DFT results

We ran r2SCAN meta-GGA on an O atom (bonded to 2 In and 2 Zn; 2.95 Å from the defect) at an O vacancy holding one H (charge -1; as H on metal; the missing O was bonded to 1 In and 2 Ga; nearest metals Ga at 1.6 Å, In at 2.3 Å, Ga at 2.6 Å, Zn at 3.5 Å and Ga at 3.5 Å) in amorphous InGaZnO4 of low density (5.53 g/cm³) (remark: such values missed their lab check; a learned potential made the glass; metals trap two of the electrons, and in HSE06 such forms are almost never as stable as charge +1; includes a lasting rearrangement of the glass) and found that its ¹⁷O NMR quadrupolar coupling parameter C_Q is -4.13 MHz and its electric-field-gradient (EFG) asymmetry η is 0.33. We ran DD-r2SCAN on V(O) in alpha-quartz silicon(IV) oxide (space group #154) (global-minimum configuration found for each charge state) (remark: not checked against measurements) and found that its ΔV_rel (q = +2, EF = EV) is -3.7 Å^3, its relaxation volume in charge state +2 with the Fermi level at the conduction band minimum is 37.6 Å^3, its biaxial strain coefficient of the formation energy ((001) plane, tensile strain positive) in charge state +2, Fermi energy at the valence-band maximum is 23 meV/%, its strain sensitivity of the defect formation energy under [100] uniaxial tensile stress, signed minimum over orientations (q = +2, Fermi level at VBM) is -21 meV/% and its upper limit over orientations of the formation energy vs. tensile strain slope, uniaxial stress along [100], charge +2, Fermi energy at the valence band edge is 37 meV/%.